Relaxed structures from a DFT study of the gas-phase abstraction Ta(CH3)3Cl2 + OH → Ta(CH2)(CH3)2Cl2 + H2O

They can include metastable forms and fragments. Learned potentials proposed many of the starting structures.

The reactants' complex (3 C, 2 Cl, 10 H, 1 O and 1 Ta atoms, doublet), relaxed in ωB97X-D3(BJ):
17
pbc="F F F"
Ta 0.459 -0.915 -0.131
C -1.064 -1.021 1.406
H -0.891 -2.047 1.789
H -0.959 -0.336 2.257
H -2.088 -0.978 1.007
C -0.791 1.741 0.333
H -0.071 1.865 1.146
H -0.598 2.238 -0.619
H -1.815 1.456 0.579
C 1.543 0.655 -1.159
H 1.893 1.498 -0.551
H 1.026 1.023 -2.057
H 2.441 0.095 -1.489
Cl 1.943 -0.498 1.65
Cl 1.347 -2.987 -0.586
O -0.833 -0.964 -1.475
H -1.542 -0.825 -2.1
